{"formula": "Li₄ZnF₆ (lithium zinc fluoride)", "sg": "No. 146", "xc": "r²SCAN", "theoretical density [g cm⁻³]": 3.39, "cohesion energy [eV/atom]": 4.17}
{"formula": "AgHgAuS₂ (silver mercury gold sulfide)", "sg": "No. 4", "case": "no spin", "xc": "r²SCAN", "theoretical density [g cm⁻³]": 8.61, "cohesion energy [eV/atom]": 2.68}
{"formula": "LaThI (lanthanum thorium iodide)", "sg": "No. 186", "xc": "r²SCAN+rVV10", "theoretical density [g cm⁻³]": 7.89, "E_hull (compound itself excluded from the hull) [meV atom⁻¹]": 349, "cohesion energy [eV/atom]": 4.55, "density of states at the Fermi level [per eV per atom]": 0.75}
{"formula": "CeSi", "sg": "P4/mmm", "xc": "r²SCAN", "theoretical density [g cm⁻³]": 6.09, "cohesion energy [eV/atom]": 4.83, "density of states at the Fermi level [per eV per atom]": 0.885, "measured": "CeSi (Pnma): density 5.67 g/cm³ (X-ray density)"}
{"formula": "MnF₃ (manganese fluoride)", "sg": "No. 14", "xc": "r²SCAN+U", "theoretical density [g cm⁻³]": 3.55, "measured": "MnF3 (triclinic, distorted rhombohedral, P-1): density 3.66 g/cm³ (powder, X-ray diffraction)"}
{"formula": "Ni2Fe3F10", "sg": "C2/m", "xc": "r²SCAN+U", "theoretical density [g cm⁻³]": 4.48, "E_hull (compound itself excluded from the hull) [meV atom⁻¹]": 18}
{"formula": "Sr₄FeO₅ (strontium iron oxide)", "sg": "No. 31", "xc": "r²SCAN+U", "theoretical density [g cm⁻³]": 5.02, "E_hull (compound itself excluded from the hull) [meV atom⁻¹]": 40}
{"formula": "NaH₄BO₄", "sg": "No. 4", "xc": "r²SCAN+rVV10", "theoretical density [g cm⁻³]": 2.07, "E_hull (compound itself excluded from the hull) [meV atom⁻¹]": 16, "cohesion energy [eV/atom]": 4.45, "measured": "NaH4BO4 (triclinic, P-1): density 1.905 g/cm³ (298 K)"}
{"formula": "TiSi₂ (titanium silicide)", "sg": "No. 141", "xc": "PBE", "theoretical density [g cm⁻³]": 4.02, "E_hull (compound itself excluded from the hull) [meV atom⁻¹]": -49, "cohesion energy [eV/atom]": 5.36, "density of states at the Fermi level [per eV per atom]": 0.30, "measured": "TiSi2 (orthorhombic, pseudo-tetragonal): density 3.85 g/cm³ (X-ray density)"}
{"formula": "CoCrO₃ (cobalt chromium oxide)", "sg": "No. 161", "xc": "r²SCAN", "theoretical density [g cm⁻³]": 5.83, "cohesion energy [eV/atom]": 5.20}
{"formula": "Ce₂Sb (cerium antimonide)", "sg": "No. 139", "xc": "r²SCAN", "theoretical density [g cm⁻³]": 7.19}
{"formula": "RbBe₂F₅ (rubidium beryllium fluoride)", "sg": "No. 150", "xc": "r²SCAN", "theoretical density [g cm⁻³]": 2.86, "E_hull (compound itself excluded from the hull) [meV atom⁻¹]": -7, "cohesion energy [eV/atom]": 5.02}